According to r2SCAN+U, CuMn2CrO6 in P1 has a phonon band centre of 379 1/cm, a Debye temperature from the mean phonon frequency of 727 K, a largest frequency gap in the phonon band structure of 15 1/cm, an energy of zero-point lattice vibrations of 70.5 meV atom⁻¹ and a constant-volume specific heat capacity at 298 K of 0.581 J/g·K.
At the DFT-r2SCAN level, rhombohedral gallium fluoride shows a Ga-projected mean phonon frequency of 261 1/cm and a F-projected mean phonon frequency of 334 1/cm.